r²SCAN+rVV10 predicts that the reaction Na-O + H2O → Na-OH + H-O of one molecule with one Na-O bond in amorphous Na2Si2O5 (at one 2.23 Å bond picked as typical, with the attacked Na bonded to 5 O, and the leaving O to 1 Si and 3 Na at angles of 97°, 97° and 134° to the bond, in the product) (remark: a learned potential made the glass; other bonds change too; the attacked bond doesn't fully break) has an atoms-in-molecules (AIM) charge on the Na undergoing attack of 0.87 e, a q_Bader(leaving O) of -1.46 e, a Bader charge on the O atom of the molecule of -1.39 e and a Bader charge of the transferred hydrogen of 0.64 e.